Calculated properties

* O-site Cl dopant in amorphous InGaZnO (In/Ga/Zn = 1/3/2): DFT-HSE06 (remark: a learned potential made the glass; not checked against measurements; some of its traps are shallow in r2SCAN, and may ionise in a larger cell) standard deviation over sites of the Fermi level at which charge states +1 and -1 have equal formation energy 0.29 eV
* F on O's site in amorphous In-Ga-Zn oxide (In:Ga:Zn = 2:1:2): DFT-r2SCAN (remark: a learned potential made the glass; not checked against measurements; some sites trap no further electrons; some of its traps are shallow in r2SCAN, and may ionise in a larger cell) standard deviation over sites of the Fermi level at which charge states +1 and -1 have equal formation energy 0.26 eV
* V_O–H complex with a single H in a-InGaZnO4 (quenched at 3 K/ps): DFT-HSE06 (remark: a learned potential made the glass; not checked against measurements; the RPA puts such levels lower in energy; leaves out sites that trap nothing; some of its traps are shallow in r2SCAN, and may ionise in a larger cell) standard deviation over sites of the Fermi level at which charge states +1 and -1 have equal formation energy 0.27 eV, std. dev. of ε(+1/-1) across sites, each charge state taken after any hop to lower energy 0.20 eV
* N on O's site in amorphous In-Ga-Zn oxide (In:Ga:Zn = 5:1:3): DD-PBE0 (remark: a learned potential made the glass; not checked against measurements, and a related check on crystals missed) standard deviation over sites of the Fermi level at which charge states +1 and -1 have equal formation energy 0.27 eV, standard deviation over sites of the (+1/-1) transition level above the valence band maximum 0.24 eV